Calculated properties

With DFT (r2SCAN), we obtain for CaF$_6$Ge$_2$ in C2/c an elastic constant (C46) of 2.6 GPa.

With r2SCAN+rVV10, we obtain for C$_{12}$H$_{12}$F$_{12}$ in P-1 an elastic constant (C11) of 20.1 GPa, an elastic constant (C12) of 9.2 GPa, an elastic constant (C13) of 10.6 GPa, an elastic constant (C22) of 18.0 GPa, an elastic constant (C23) of 10.9 GPa and an elastic constant (C33) of 23.7 GPa.

Calculations on B$_2$NNi$_2$Sr in I4/mmm with DFT (r2SCAN) yield an elastic constant (C11) of 222 GPa, an elastic constant (C12) of 143 GPa, an elastic constant (C13) of 114 GPa, an elastic constant (C33) of 228 GPa, an elastic constant (C44) of 90.7 GPa and an elastic constant (C66) of 124 GPa.

Calculations on BiO$_8$V$_2$Y in I-4m2 with DFT (r2SCAN) yield an elastic constant (C11) of 229 GPa, an elastic constant (C12) of 44.9 GPa, an elastic constant (C13) of 89.8 GPa, an elastic constant (C33) of 304 GPa, an elastic constant (C44) of 42.5 GPa and an elastic constant (C66) of 13.1 GPa.

Calculations on BS$_3$Sc$_4$ in Cmmm with DFT (r2SCAN) yield an elastic constant (C11) of 196 GPa, an elastic constant (C12) of 45.0 GPa, an elastic constant (C13) of 71.9 GPa, an elastic constant (C22) of 219 GPa, an elastic constant (C23) of 40.3 GPa and an elastic constant (C33) of 206 GPa.

With DFT (r2SCAN), we obtain for BiNbO$_8$Sc$_2$ in Cmmm an elastic constant (C44) of 74.8 GPa, an elastic constant (C55) of 105 GPa and an elastic constant (C66) of 35.6 GPa.

Calculations on As$_2$PdS$_3$Sc$_6$ in C2/m with DFT (r2SCAN) yield an elastic constant (C11) of 194 GPa, an elastic constant (C12) of 42.7 GPa, an elastic constant (C13) of 49.2 GPa, an elastic constant (C22) of 167 GPa, an elastic constant (C23) of 77.7 GPa and an elastic constant (C33) of 161 GPa.

With DFT (r2SCAN), we obtain for Ga$_2$HfSc in Amm2 an elastic constant (C44) of 59.1 GPa, an elastic constant (C55) of 51.9 GPa and an elastic constant (C66) of 119 GPa.

Calculations on Hf$_2$Ni$_2$Zn$_3$ in C2/m with DFT (r2SCAN) yield an elastic constant (C11) of 209 GPa, an elastic constant (C12) of 118 GPa, an elastic constant (C13) of 98.8 GPa, an elastic constant (C22) of 212 GPa, an elastic constant (C23) of 114 GPa and an elastic constant (C33) of 211 GPa.

With DFT (r2SCAN), we obtain for CrSbTi in Pnma an elastic constant (C11) of 141 GPa, an elastic constant (C12) of 71.7 GPa, an elastic constant (C13) of 55.5 GPa, an elastic constant (C22) of 159 GPa, an elastic constant (C23) of 65.9 GPa and an elastic constant (C33) of 160 GPa.

Calculations on Bi2MnCrO6 in P1 with r2SCAN+U yield an elastic constant (C45) of -1.8 GPa, an elastic constant (C46) of 3.3 GPa and an elastic constant (C56) of 8.6 GPa.

With r2SCAN+U, we obtain for MgMn$_4$O$_8$ in P-1 an elastic constant (C44) of 89.7 GPa, an elastic constant (C55) of 46.5 GPa, an elastic constant (C66) of 53.5 GPa, an elastic constant (C14) of -5.1 GPa, an elastic constant (C15) of -4.0 GPa and an elastic constant (C16) of 6.1 GPa.

Calculations on CrPSSe$_3$ in C2/m with r2SCAN+rVV10 yield an elastic constant (C46) of -0.7 GPa.

Calculations on Nb$_2$Ru$_3$Si$_2$ in R3m with DFT (r2SCAN) yield an elastic constant (C11) of 390 GPa, an elastic constant (C12) of 164 GPa, an elastic constant (C13) of 165 GPa, an elastic constant (C33) of 366 GPa, an elastic constant (C44) of 93.6 GPa and an elastic constant (C14) of -1.9 GPa.

Calculations on Er6IrI10 in P-1 with r2SCAN+rVV10 yield an elastic constant (C24) of -1.1 GPa, an elastic constant (C25) of -2.0 GPa, an elastic constant (C26) of -4.5 GPa, an elastic constant (C34) of -6.0 GPa, an elastic constant (C35) of -3.6 GPa and an elastic constant (C36) of -0.6 GPa.

With r2SCAN+rVV10, we obtain for CuPtS$_4$ in C2/c an elastic constant (C44) of 2.3 GPa, an elastic constant (C55) of 56.1 GPa, an elastic constant (C66) of 11.0 GPa, an elastic constant (C15) of 9.2 GPa, an elastic constant (C25) of 4.0 GPa and an elastic constant (C35) of -3.0 GPa.

Calculations on Ca$_{11}$InSb$_9$ in Iba2 with r2SCAN+rVV10 yield an elastic constant (C44) of 26.6 GPa, an elastic constant (C55) of 27.6 GPa and an elastic constant (C66) of 29.0 GPa.

Calculations on V4CN in P21/c with DFT (r2SCAN) yield an elastic constant (C44) of 173 GPa, an elastic constant (C55) of 130 GPa, an elastic constant (C66) of 123 GPa, an elastic constant (C15) of 0.6 GPa, an elastic constant (C25) of -0.3 GPa and an elastic constant (C35) of -0.1 GPa.

With DFT (r2SCAN), we obtain for CdO$_2$Zn in Cmc2$_1$ an elastic constant (C44) of 51.1 GPa, an elastic constant (C55) of 38.5 GPa and an elastic constant (C66) of 12.4 GPa.

Calculations on RhRuY$_2$Zn in Imm2 with DFT (r2SCAN) yield an elastic constant (C11) of 147 GPa, an elastic constant (C12) of 73.4 GPa, an elastic constant (C13) of 113 GPa, an elastic constant (C22) of 175 GPa, an elastic constant (C23) of 63.7 GPa and an elastic constant (C33) of 186 GPa.

Calculations on Y4RhAl3 in Pmm2 with DFT (r2SCAN) yield an elastic constant (C44) of 30.1 GPa, an elastic constant (C55) of 24.7 GPa and an elastic constant (C66) of 62.5 GPa.

With r2SCAN+rVV10, we obtain for C13H13AgN2O2S in P-1 an elastic constant (C24) of 6.4 GPa, an elastic constant (C25) of -1.4 GPa, an elastic constant (C26) of 2.5 GPa, an elastic constant (C34) of 7.3 GPa, an elastic constant (C35) of -2.7 GPa and an elastic constant (C36) of -1.3 GPa.

Calculations on GaNb$_8$ in Fmmm with DFT (r2SCAN) yield an elastic constant (C44) of 53.7 GPa, an elastic constant (C55) of 36.5 GPa and an elastic constant (C66) of 53.7 GPa.

With DFT (r2SCAN), we obtain for N$_6$Zr$_5$ in C2/m an elastic constant (C44) of 139 GPa, an elastic constant (C55) of 159 GPa, an elastic constant (C66) of 147 GPa, an elastic constant (C15) of -4.3 GPa, an elastic constant (C25) of 12.7 GPa and an elastic constant (C35) of 1.5 GPa.

Calculations on NiSi$_2$Y in Cmcm with DFT (r2SCAN) yield an elastic constant (C44) of 92.5 GPa, an elastic constant (C55) of 73.4 GPa and an elastic constant (C66) of 82.7 GPa.

With DFT (r2SCAN), we obtain for MnInZrSe3 in Cmcm an elastic constant (C44) of 7.6 GPa, an elastic constant (C55) of 22.3 GPa and an elastic constant (C66) of 20.3 GPa.

Calculations on MnMo2F12 in P-1 with r2SCAN+U+rVV10 yield an elastic constant (C11) of 37.3 GPa, an elastic constant (C12) of 10.3 GPa, an elastic constant (C13) of 11.3 GPa, an elastic constant (C22) of 43.1 GPa, an elastic constant (C23) of 17.3 GPa and an elastic constant (C33) of 32.2 GPa.

Calculations on Y8PdTe4Se3 in R-3m with r2SCAN+rVV10 yield an elastic constant (C11) of 117 GPa, an elastic constant (C12) of 37.4 GPa, an elastic constant (C13) of 50.3 GPa, an elastic constant (C33) of 105 GPa, an elastic constant (C44) of 52.7 GPa and an elastic constant (C14) of -21.4 GPa.

Calculations on Al$_5$Ga in P-3m1 with DFT (r2SCAN) yield an elastic constant (C11) of 125 GPa, an elastic constant (C12) of 63.5 GPa, an elastic constant (C13) of 66.7 GPa, an elastic constant (C33) of 134 GPa, an elastic constant (C44) of 27.6 GPa and an elastic constant (C14) of -3.3 GPa.

Calculations on Ti4WIr5 in P4/mmm with DFT (r2SCAN) yield an elastic constant (C11) of 469 GPa, an elastic constant (C12) of 136 GPa, an elastic constant (C13) of 193 GPa, an elastic constant (C33) of 407 GPa, an elastic constant (C44) of 96.3 GPa and an elastic constant (C66) of 67.1 GPa.

Calculations on AuGa$_3$V$_{12}$ in Pmmm with DFT (r2SCAN) yield an elastic constant (C11) of 276 GPa, an elastic constant (C12) of 76.7 GPa, an elastic constant (C13) of 69.7 GPa, an elastic constant (C22) of 276 GPa, an elastic constant (C23) of 76.0 GPa and an elastic constant (C33) of 259 GPa.

Calculations on TaNb5Ru4 in C2/m with DFT (r2SCAN) yield an elastic constant (C44) of 99.5 GPa, an elastic constant (C55) of 80.5 GPa, an elastic constant (C66) of 81.8 GPa, an elastic constant (C15) of -4.8 GPa, an elastic constant (C25) of 2.6 GPa and an elastic constant (C35) of 4.0 GPa.